First-principles data

Within HISS, S-decorated O vacancy near the interface of amorphous SiO2 on amorphous InGaZnO4 (1.3 Å from interface 1 on the amorphous InGaZnO4 side) (remark: one site in one model; a lower structure may be missing; the passivant doesn't stay bonded at the defect; includes a wider rearrangement of the stack; an unsure charge correction; its depth differs with its charge; not checked against measurements) is found to have a passivation energy E_pass (orthorhombic S8 reference, negative = exothermic) at midgap Fermi level of amorphous InGaZnO4 of -3.01 eV and a passivation reaction energy (negative if exothermic) from H2S, releasing H2, Fermi level at mid-gap of amorphous InGaZnO4 of -2.51 eV. a Si dangling bond (backed by two Si and one O) with added S near the interface of SiO2 on Si0.75Ge0.25(001) strained to Si (0.8 Å from interface 2 on the Si0.75Ge0.25 side) was studied in DFT (r2SCAN) (remark: one site in one model; the site was built around H, so may be tight; a lower structure may be missing; the passivant also bonds to other atoms; not checked against measurements), where its passivation reaction energy (negative if exothermic) exchanging atoms with orthorhombic S8 (Fermi level at mid-gap of Si0.75Ge0.25) equals -0.39 eV and its passivation reaction energy (negative if exothermic) from H2S, releasing H2 (Fermi level at mid-gap of Si0.75Ge0.25) equals -0.11 eV. a near-interface V_O–S defect in the o-Hf0.5Zr0.5O2(100)/a-SiO2 stack (located 0.7 Å inside the orthorhombic Hf0.5Zr0.5O2 layer from interface 1) was studied in HISS (remark: one site in one model; a lower state of another sort isn't counted; not checked against measurements), where its passivation reaction energy (negative if exothermic) exchanging atoms with orthorhombic S8 (Fermi level at mid-gap of orthorhombic Hf0.5Zr0.5O2) equals 1.86 eV and its passivation reaction energy (negative if exothermic) from H2S, releasing H2 (Fermi level at mid-gap of orthorhombic Hf0.5Zr0.5O2) equals 2.35 eV. an O vacancy with added S near the interface of amorphous La2O3 on amorphous SiO2 (1.8 Å into the amorphous La2O3 from interface 1) was studied in DFT (r2SCAN) (remark: one site in one model; the defect moves or rebonds away from this site; a lower structure may be missing; includes a wider rearrangement of the stack; its depth differs with its charge; not checked against measurements), where its passivation energy E_pass (orthorhombic S8 reference, negative = exothermic) at midgap Fermi level of amorphous La2O3 equals -1.67 eV and its passivation reaction energy (negative if exothermic) from H2S, releasing H2, Fermi level at mid-gap of amorphous La2O3 equals -1.39 eV.